Simulation summary

TASK on r²SCAN geometries predicts that MgZnO2 (Pmc2₁) with 6.25% Ce substitution for Zn (1.3×10²¹ cm⁻³) (long-range-ordered alloy, regularly spaced neutral dopants, constrained to the pristine r2SCAN cell, no SO coupling) (remark: not checked against measurements) has a calculated band gap of the undoped host of 3.779 eV.
LAK on r²SCAN geometries gives heavily Mg-doped 4H-SiC (P6_3mc) with 6.25% substitution on the Si sublattice (3.0×10²¹ cm⁻³) (periodically repeated neutral dopants, k site coordinated by 4 C, r2SCAN lattice constants of the pristine host, site symmetry 3m, no SOC) (remark: not checked against measurements) a calculated band gap of the undoped host of 3.008 eV.